At the r²SCAN level, Ce2 O2 S1 (P-3m1) shows an E_VBM − E_VBM(opposite spin) of 2.83 eV and a CBM offset between the two spin channels of 0.45 eV.
According to r2SCAN+rVV10, C12H20Cl2CuN4O12 (P-1) has an E_VBM − E_VBM(opposite spin) of 0.52 eV and a CBM offset between the two spin channels of 1.66 eV.
At the r²SCAN level, Li4TiIrO6 (C2) shows an E_VBM − E_VBM(opposite spin) of 0.18 eV and a CBM offset between the two spin channels of 1.92 eV.
At the r²SCAN level, Eu1 La2 S4 (I-42d) shows an E_VBM − E_VBM(opposite spin) of 2.13 eV and a CBM offset between the two spin channels of 0.11 eV.